DFT results

crystal & space group & case & method & remark & result \\
\hline
Sr$_{2}$Zn$_{4}$Ga$_{3}$Ge & C222 & neutral Ge antisite on the Ga site (4-fold site), 30-atom cell, from the pure elements & r²SCAN & - & energy of formation 0.1 eV \\
Sc3SeS2 & Immm & - & SevenNet-0 (machine-learned potential) & - & Voigt–Reuss–Hill shear modulus 28.85 GPa; isotropic Young's modulus in the Voigt–Reuss–Hill (VRH) scheme 77.97 GPa; Poisson's ratio (Hill) 0.351; longitudinal acoustic velocity (polycrystalline average) 5.539 km/s; v$_{t}$ (polycrystal) 2.654 km/s; Debye temperature from elastic constants 334.3 K \\
SiSbSe$_{3}$ & R$\bar{3}$ & two-dimensional structure, 1 layer & r²SCAN+D3(BJ) & - & hole conductivity effective mass (directional harmonic mean) 0.661 m_e \\
Ta$_{8}$Ni & I4/mmm & - & PBEsol & - & lowest ω$_{opt}$(Γ) (< 0 if imaginary) 85.58 1/cm \\
MoPt & Pmma & (110) surface, 7.0 Å film & HSE06 & - & WF 4.6 eV \\
Ga$_{2}$B$_{3}$N$_{5}$ & Cm & neutral missing Ga atom (site 2 of 2), 30-atom cell & PBEsol & doubtful: the moment doesn't fit the electron count, so bands are partly filled on this k-mesh & net spin magnetisation per cell 1.381 μB; maximum spin magnetic moment on a single atom 0.267 μB \\
UNi$_{4}$Zn & F$\bar{4}$3m & neutral missing U atom, 24-atom cell & LDA & - & density of electronic states g(E) within roughly 0.4 eV on either side of the Fermi level 1.041 states/eV per atom \\
FeNi6Zn & P4/mmm & - & PBEsol+DMFT & - & largest lasting magnetic moment of any d shell in the paramagnetic regime 2.389 μB; highest instantaneous on-site magnetic moment of the d electrons 2.664 μB \\
Na$_{2}$ZrTeO$_{6}$ & R$\bar{3}$ & vanadium on the Zr site, 1 in 4 & PBEsol & - & calculated largest energy gap near the Fermi level 1.673 eV; calculated gap between the highest occupied and lowest unoccupied levels 0.000 eV \\
Mg2CdZn5O8 & R3m & - & r²SCAN & - & unit-cell edge length a 3.252 Å; cell parameter along the c axis 64.49 Å \\
VCu3O6 & Cmc21 & - & HSEsol & - & net magnetization 0.2 μ_B/atom \\
HfZn$_{8}$ & I4/mmm & neutral interstitial C, 27-atom cell, Hf-rich & r²SCAN & - & energy of formation 1.2 eV \\
Ti$_{2}$BN & Cmcm & (100) surface, 4.7 Å film & HSE12s & - & calculated band gap 0.0 eV \\
Ti2TaB6 & P-31m & neutral Ta-on-Ti antisite, 54-atom cell, from the pure elements & r²SCAN+SOC & doubtful: it includes the strain energy of another functional's geometry & energy of formation 1.3 eV \\
MgCu$_{2}$SiS$_{2}$Te$_{2}$ & Fmm2 & - & PBEsol & - & enthalpy of formation -0.4 eV atom⁻¹ \\
Ti2PtAl3 & Cmmm & - & PBEsol & - & density of electronic states g(E) within roughly 0.4 eV on either side of the Fermi level 0.647 states/eV per atom \\